rev-vdW-DF2 predicts that an ordered monolayer of the amine C6H7N (R-NH2 → RNH2*, R = phenyl) on bare rutile TiO2(110) (2.61 molecules per nm², 1 per cell) (remark: this kind of calculation missed its lab check; sensitive to the slab's thickness; such tilts were far too large) has a chain tilt with respect to the substrate normal of 57 degrees.
rev-vdW-DF2 predicts that an ordered monolayer of the silanetriol C18H40O3Si (O-H* + R-Si(OH)3 → O-Si(OH)2R* + H2O, R = octadecyl) on hydroxylated m-HfO₂(1̄11) with 2.3 μ1-OH and 2.3 bridging OH per nm² (packing density 2.29 molecules/nm², 1 per supercell) (remark: this kind of calculation missed its lab check; such tilts were far too large; the silanes aren't cross-linked; protons moved, so the layer isn't quite the equation's product; includes a rearrangement of the surface) has a chain tilt with respect to the substrate normal of 67 degrees.